Calculated properties

[r2SCAN meta-GGA] Ta₅N₆ (tantalum nitride) (space group #193), C at an interstitial site, most stable site: C substituting for N with the N atom pushed out, C with 1 N neighbours, N atoms relaxed off their lattice sites (remark: the real crystal is probably full of vacancies, unlike this ideal one): shortest C-N interatomic distance = 1.38 Å, C–vacancy distance (vacancy on the nearest ideal N site) = 0.23 Å
[DD-PBE0 on HSE06 geometries] alpha-Al2O3 (space group R-3c), La on Al's site next to Mg on Al's site, charge 0, spin 1/2, about C1 symmetry, nucleus: Al with 6 O at 1.85 to 1.97 Å, 1.86 Å from the atom with the most spin (remark: the isotropic part lacks core polarization): isotropic hyperfine parameter a for ²⁷Al = -12.4 MHz, b(²⁷Al) = (A∥ − A_iso)/2 = 0.72 MHz
[ωB97X-D3(BJ)] transition state of the gas-phase silylation Ti(N(CH3)2)2Cl2 + Si2H6 → Ti(N(CH3)2)2(SiH3)Cl + SiH3Cl, on the S = 0 spin surface: absolute value of the imaginary frequency = 150 cm⁻¹, bond length d_Ti–Si of the additional bond between the two reacting species = 2.89 Å, Mayer bond order of the additional Ti–Si bond between the two reactants = 0.24, bond length d_N–Si of the additional bond between the two reacting species = 2.65 Å, Mayer bond order of the additional N–Si bond between the two reactants = 0.15, Hirshfeld charge of the first reactant fragment = 0.11 e
[LAK on r2SCAN geometries] Ga-Zn-O in the amorphous phase (Ga:Zn at. ratio 1:1), O atom (of a hydroxyl; neighbours Zn at 1.89 Å (which has 2 O), Zn at 1.97 Å (4 O); H at 0.984 Å; 0.98 Å from the defect) at interstitial H (charge -1; as a hydroxyl; nearest metals Zn at 2.3 Å, Zn at 2.4 Å, Ga at 2.6 Å, Zn at 2.9 Å and Ga at 2.9 Å) (remark: such values missed their lab check; a learned potential made the glass; metals trap two of the electrons; includes a lasting rearrangement of the glass): ¹⁷O quadrupole coupling C_Q (eQV_zz/h) = -4.93 MHz, asymmetry parameter η of the electric field gradient tensor = 0.23
[RPBE//rev-vdW-DF2] reaction Ru(cymene)(chd)* → Ru(cymene)* + chd* on Ru(10-11), chd: 1,3-cyclohexadiene, cymene: p-cymene (remark: the path may rise further; only an estimate, as no saddle converged): TS energy vs. gas-phase reactant = 1.89 eV
[r2SCAN meta-GGA] ZnTe:In (F-43m, N_In = 5.6×10²⁰ cm⁻³, 3.12% of Zn sites), periodic impurity array (q = 0), undoped r2SCAN+rVV10 latt. params., w/o SOC (remark: not checked against measurements; its carriers are neither clearly free nor bound): VBM shift upon doping, with host-core alignment = 0.001 eV, unfolded spectral weight of the valence band maximum = 99 %, VBM weight on In = 0.4 %, minority-minus-majority spin splitting of the valence band maximum (VBM) = 0.011 eV
[LAK on r2SCAN geometries] InGaZnO₄ (space group R3m) doped with 1.4×10²¹ cm⁻³ B on 11.1% of the Ga sites, layered Ga/Zn ordering, periodically repeated neutral impurities of Cs symmetry, r2SCAN lattice of the pure host crystal, spin-orbit coupling not included (remark: not checked against measurements; another form is close in energy, and other methods may prefer it; the valence band edge is ill-defined): computed average in-gap impurity band energy relative to the VBM = 0.22 eV, computed bottom of the impurity band in the band gap, measured from the valence band maximum = 0.13 eV, computed in-gap impurity band maximum above the valence band edge = 0.31 eV, occupancy of the in-gap impurity band = 100 %, fraction of the in-gap impurity band localized on B = 0.0 %, weight on the first coordination shell of B of the impurity band (IB) within the bandgap = 30 %
[HSE06 on r2SCAN+rVV10 geometries] vacancy-compensated Ga-doped Hf₀.₂₅Zr₀.₇₅O₂ (monoclinic, P21/c) with 12.5% Ga on cation sites and 3.12% vacancies on O sites, 0 GPa, Zr₂₁Hf₇Ga₄O₆₂ quasirandom supercell, single configuration (remark: not checked against measurements; the polar phase is strongly distorted): highest occupied energy level vs. that of the polar Pca2_1 polymorph, aligned on the anions = 0.02 eV, CBO with respect to the polar Pca21 phase, aligned at the anions = -0.10 eV
[r2SCAN-D4/SMD//B3LYP-D4] acidic Si–N hydrolysis (cluster: Si(OH)₃-N(CH₃)SiH₃, model for: SiCN, etchant: aq. H₃O⁺), plus 3 explicit H2O, etchant conc. 1 M, proceeding associatively (remark: this method missed its lab check): ΔGRC relative to isolated reactants (T = 25 °C) = 11.4 kJ/mol, free energy of the Si–O bond-forming transition state TS1 relative to the isolated reactants at 25 °C = 30.5 kJ/mol, ΔGIM relative to the sum of the isolated reactants (adduct intermediate, T = 25 °C) = 16.5 kJ/mol, free-energy change from the separated reactants to the second transition state (Si–N bond scission accompanied by hydrogen transfer) at 25 °C = 27.9 kJ/mol, ΔG(separated reactants → product complex) at 25 °C = -52.1 kJ/mol
[PBEsol on r2SCAN geometries] TiC (titanium carbide) (space group #225), vacancy-assisted Sb migration, substituting for C, as a complex with a vacant C site (remark: not checked against measurements; activation energies built on it missed their lab check): barrier to long-range 3D migration = 2.90 eV, highest transition-state energy among the impurity hops, referenced to the ground-state impurity–vacancy complex = 1.92 eV
[r2SCAN meta-GGA] amorphous indium gallium zinc oxide with an atomic ratio of In:Ga:Zn = 1:2:1, O atom (bonded to 1 In, 1 Ga and 1 Zn; 3.07 Å from the defect) at an O vacancy (charge 0; the missing O was bonded to 2 Ga and 1 Zn; nearest metals Zn at 1.6 Å, Ga at 1.7 Å, Ga at 2.3 Å, Ga at 2.8 Å and Zn at 3.7 Å) (remark: not checked against measurements; a learned potential made the glass; with the core hole its sign may differ): O 1s binding energy shift without final-state effects, relative to the O average in the defect-free film = 0.09 eV, change in the atom's initial-state O 1s binding energy on introducing the defect = -0.35 eV
[PBE0-D3(BJ)//ωB97X-D3(BJ)] gas-phase reaction MoCp2 + Si(OH)(CH3)(OSiH3)2 → MoH(OSi(CH3)(OSiH3)2)Cp2, second reactant: a molecular model of a silanol beside a methyl; surface modeled: a low-k organosilicate (remark: not checked against measurements): activation enthalpy ΔH‡ at 298 K for the singlet pathway from isolated reactants = 17.1 kJ/mol
[r2SCAN+rVV10//rev-vdW-DF2] the reaction Si2H6* → SiH3SiH2* + H* on Ir(211) precovered with 1.6 hfac per nm², 1.82 nm² cell, hfac: hexafluoroacetylacetonate (remark: not checked against measurements; it may split as it lands; a bond is so stretched that an adsorbate may be little more than its pieces): ΔE_rxn (species adsorbed separately) = -3.01 eV
[LC-ωPBE-D3(BJ)/SMD//B3LYP-D4] the aqueous cleavage of the Si-O bond of Si(OSiH3)3-OSiH3 (a cluster model of SiO2) by OH⁻ with N(CH3)4⁺, 3 further explicit waters, etchant at 1 mol/L, its parts already together, associative path (remark: this method missed its lab check): effective activation Gibbs energy at 25 °C (maximum rise above the lowest preceding minimum, reactants included) = 53.2 kJ/mol, log10 k (Eyring, per bond, k in s⁻¹, 25 °C, 1 M preassociated etchant) = 3.5
[HSE06 hybrid DFT] HfZrO4 (space group Pc), La on Zr's site next to W on Hf's site, an ordered alloy, in its lowest form at each charge (remark: the supercell may bias an open shell's anisotropy; not checked against measurements): minimum principal component of the elastic dipole tensor for q = 0 (positive = expansive) = 9.2 eV, middle principal value of the elastic dipole tensor Pij at q = 0 (positive = expands the crystal) = 11.5 eV, maximum eigenvalue of the elastic dipole tensor Pij for q = 0 (positive = expansive) = 17.6 eV
[r2SCAN+rVV10] ZrSiO₄ in the amorphous state, one H2O molecule, at one cell's bottleneck, in a ring of 4 Zr, 3 Si and 7 O atoms, centred 2.29 Å from the nearest atom of the undisturbed glass, closest contact H to O 1.90 Å, at the transition state (remark: a learned potential made the glass; for the intact gas, which may also react with the glass): maximum guest harmonic frequency in the frozen-host approximation = 3750 cm⁻¹, 2nd highest harmonic frequency of the guest (host atoms fixed) = 3650 cm⁻¹, ω_harm of the guest (3rd highest mode, fixed host) = 1610 cm⁻¹, 4th highest harmonic eigenfrequency of the guest with the glass immobilised = 590 cm⁻¹, 5th highest harmonic eigenfrequency of the guest with the glass immobilised = 490 cm⁻¹, 6th highest harmonic eigenfrequency of the guest with the glass immobilised = 400 cm⁻¹
[HSE06 on r2SCAN geometries] amorphous In-Ga-Zn oxide (In:Ga:Zn = 3:1:2), O vacancy with one H 2.2 Å away (charge 0; as H on metal; the missing O was bonded to 2 In and 1 Ga; the metals nearest to the vacant site are Ga at 1.7 Å, In at 2.0 Å, In at 2.4 Å, Ga at 3.4 Å and Zn at 3.5 Å) (remark: not checked against measurements; a learned potential made the glass; this form is never the stable one in HSE06): standard deviation of the complete electron paramagnetic resonance line shape from hyperfine coupling to indium, gallium and hydrogen nuclei = 100.4 mT, standard deviation of the full EPR spectrum due to In, Ga and H hyperfine splittings excluding the largest-contributing nucleus = 41.5 mT, unpaired-spin participation ratio relative to the cell size (about 170 atoms) = 0.034
[r2SCAN meta-GGA] amorphous In-Ga oxide (In:Ga = 1:5), Ga atom (bonded to 4 O; to 5 O without the defect; 3.95 Å from the defect) at an O vacancy holding one H (charge +1; as H on metal; the missing O was bonded to 1 In and 2 Ga; nearest metals Ga at 1.7 Å, Ga at 1.8 Å, In at 2.6 Å, Ga at 3.3 Å and In at 3.7 Å) (remark: not checked against measurements; a learned potential made the glass; without the cell's charged background, about 0.2 eV higher per unit of positive charge; with the core hole its sign may differ): Ga 1s binding energy shift without final-state effects, relative to the Ga average in the defect-free film = 0.44 eV, change in the atom's initial-state Ga 1s binding energy on introducing the defect = 0.46 eV
[rev-vdW-DF2//r2SCAN+rVV10] wurtzite-phase ZnO(0001) with a bridging OH density of 5.6 nm⁻², etch step *Zn + *OH + HF(g) + HF(g) → *Zn-F + HF(g) + H2O(g) (HF turning OH into H2O, with a second HF as the proton's relay), 1.08 nm² supercell (remark: not checked against measurements; a higher saddle may lie on the way; the polar slab has an unscreened field; the product is barely a minimum; the saddle covers only a later part of the step; the saddle covers only part of the step): reverse barrier from the adsorbed products = 0.02 eV
[r2SCAN ΔSCF] amorphous indium gallium zinc oxide with an atomic ratio of In:Ga:Zn = 1:3:2, O atom (neighbours Ga at 1.93 Å (which has 4 O), Ga at 1.93 Å (4 O), Zn at 1.99 Å (4 O), Zn at 2.16 Å (4 O); 1.76 Å from the defect) at an O vacancy (charge +2; the missing O was bonded to 1 In, 1 Ga and 2 Zn; nearest metals Ga at 2.0 Å, Zn at 2.1 Å, Zn at 2.5 Å, In at 2.7 Å and Ga at 3.5 Å) (remark: not checked against measurements; a learned potential made the glass; includes a lasting rearrangement of the glass; without the cell's charged background, about 0.2 eV higher per unit of positive charge): O 1s core-level shift (CLS) from the mean O binding energy in the pristine film = 0.96 eV
[r2SCAN+rVV10] amorphous SiO₂ after drying, with 1.4 free OH/nm² and exposed, strained Si centers, C atom (bonded to 2 H and 2 C; C-C 1.52 to 1.54 Å) of intact adsorbed (benzene)(1,3-cyclohexadiene)ruthenium, coverage 0.69 × 10¹⁴ cm⁻² (remark: one small patch, and a learned potential made the glass; the surface is metastable, as it has a lower form): r(C-H) = 1.09 Å, height h above the top non-H atom of the adsorbate-free slab = 0.8 Å
[LAK on r2SCAN geometries] Ga-Zn-O in the amorphous phase (Ga:Zn at. ratio 2:1), Ga atom (bonded to 4 O; 2.55 Å from the defect) at interstitial H (charge -1; as H on metal; nearest metals Ga at 1.6 Å, Ga at 2.5 Å, Ga at 2.9 Å, Ga at 3.0 Å and Ga at 3.2 Å) (remark: such values missed their lab check; a learned potential made the glass; usually not the lowest form at this charge): nuclear quadrupole coupling constant C_Q of ⁷¹Ga = -17.7 MHz
[HISS] an O vacancy in amorphous In-Ga-Zn oxide (In:Ga:Zn = 2:1:2) (remark: a learned potential made the glass; not checked against measurements): inter-sample standard deviation of the long-range activation barrier for migration from the deepest site, charge state +2 = 0.14 eV
[DFT (PBEsol)] a 6-atom Zn cluster on Ag(111), unreacted with the surface (remark: the same calculation in r2SCAN+rVV10 missed its lab check): flat-lying to heaped or upright conversion energy = 0.07 eV
[RPBE on r2SCAN geometries] Hf substituted at the Nb position in non-crystalline NbN, arithmetic mean over sites (remark: not checked against measurements; a learned potential made the glass; sites were chosen for an easy hop of the host's atom): defect-pair binding energy with a neighbouring V_Nb (positive: attractive, negative: repulsive) = 0.04 eV, migration barrier into a neighboring Nb vacancy = 1.15 eV, ΔQ relative to Nb self-diffusion (ΔEm − Eb, vacancy mechanism, Eb > 0 for attraction) = -0.33 eV
[ωB97M-V/SMD//B3LYP-D4] oxidative attack of aqueous H₂O₂, accompanied by the H₃O⁺ ion, on the Ga–As bond of the Ga(OH)₂(H₂O)-AsH₂ cluster representing GaAs, 3 additional explicit water molecules, 1 M preassociated etchant, stepwise oxidation (remark: this method missed its lab check; probably too high, as this functional overestimates saddles with a long O-O bond; the metal has fewer neighbors than in many solids, so may react far more easily than its film; the metal may hold too few waters; ωB97M-V's barriers on metals are below measured ones): effective activation Gibbs energy at 25 °C (maximum rise above the lowest preceding minimum, reactants included) = 105.9 kJ/mol, log10 k (Eyring, per bond, k in s⁻¹, 25 °C, 1 M preassociated etchant) = -5.8
[r2SCAN on HSE06 geometries] MgO (magnesium oxide), substitutional B impurity at the Mg site next to a substitutional Na impurity at the Mg site, charge +1, spin 1/2, about C1 symmetry, nucleus: O with 4 Mg at 2.02 to 2.15 Å and 1 Na at 2.27 Å, with the most spin (remark: in a test radical the isotropic part was over 25% off the all-electron value): isotropic hyperfine parameter a for ¹⁷O = -72.6 MHz, anisotropic ¹⁷O hyperfine coupling constant b (A∥ = a + 2b) = -97.8 MHz
[ωB97M-V//ωB97X-D3(BJ)] metathesis reaction GeCl₄ + Ga(CH₃)₃ → GeCl₃CH₃ + Ga(CH₃)₂Cl in the gas phase (remark: not checked against measurements): enthalpy change from reactants to products at 298 K = -100.7 kJ/mol, Gibbs free energy of reaction at 100 °C and 1 bar = -105.9 kJ/mol, Gibbs free energy of reaction at 200 °C and 1 bar = -107.6 kJ/mol, Gibbs free energy of reaction at 300 °C and 1 bar = -109.3 kJ/mol, Gibbs free energy of reaction at 400 °C and 1 bar = -111.0 kJ/mol
[ωB97M-V/SMD//B3LYP-D4] the aqueous cleavage of the Ga-N bond of Ga(OH)F(H2O)-NHGa(OH)2(H2O) (a cluster model of GaN) by HF2⁻, 3 further explicit waters, etchant at 1 mol/L, a path on which the metal first binds the new group (remark: this method missed its lab check; includes the metal's uptake of water; the metal may hold too few waters; forms with a further bridge, which can be much lower, were left out): relative electronic energy of the product complex (separated reactants set to zero) = -135.5 kJ/mol
[PBEsol ΔSCF on r2SCAN+rVV10 geometries] aminated m-HfO₂(001) (3.8 μ-NH₂ nm⁻², 3.8 μ-OH nm⁻²), surface Hf atom (bonded to 5 O and N, and to O of the adsorbate; 1.1 Å below the adsorbate-free surface's top heavy atom) beside intact adsorbed O3, coverage 0.95 × 10¹⁴ cm⁻² (remark: its lab check passed, but had no case like this; the surface is metastable, as it has a lower form; at best metastable, as a reacted form is lower; a bond of the surface opens; less sure for a transition metal in a compound): Hf 4f7/2 binding energy shift relative to the substrate peak = -0.23 eV
[binary-encounter-Bethe (BEB) theory on Hartree-Fock orbitals with an ωB97M-V threshold] gaseous SeMe(NiPr2), name: (diisopropylamido)(methyl)selenium (remark: not checked against measurements): incident electron energy at maximum ionization cross section = 72 eV
[DFT (PBEsol)] NH₂/H-terminated AlN(101̄0) (one NH₂ on each surface Al, one H on each surface N), band of the Al-N stretch of NH2 bonded to Al (2 modes per cell) at the reacting site after the step N-H* + Hf(NMe2)4 → N-Hf(NMe2)3* + HNMe2, 0.9 nm² supercell (remark: not checked against measurements; the product may have lower forms): absolute IR intensity A per cell (E-field perpendicular to the surface) = 21 km/mol